Calculated properties

Within DD-r2SCANH with spin-orbit coupling, ZnAl2Te4 (space group C2/m) is found to have an excess of the smallest direct bandgap over the fundamental bandgap at the DD-r2SCANH level of 0.07 eV.

delafossite LaCuO₂ (space group R-3m) was studied in DD-r2SCANH with spin-orbit coupling, where its excess of the smallest direct bandgap over the fundamental bandgap at the DD-r2SCANH level equals 0.03 eV.